DFT results

At the r²SCAN+rVV10 level, Hf(OtBu)4 adsorbed on Ru(0001), with a quarter layer of O in hcp hollows (2×2) (intact molecule, surface coverage 0.57 nm^-2) (remark: a bond of the surface opens) shows an adsorbate net charge from Bader analysis of 0.10 e and an adsorbate-induced work-function shift, Δφ of -1.01 eV.
At the rev-vdW-DF2 level, flake-C13 adsorbed on Mo(110) (flake-C13: three fused rings of six bare carbon atoms, around one that they share) shows a q_ads (Bader) of -4.67 e, a ΔWF on adsorption, 1.75 nm² per adsorbate of 0.02 eV and a largest harmonic frequency of the adsorbed species of 1205 1/cm.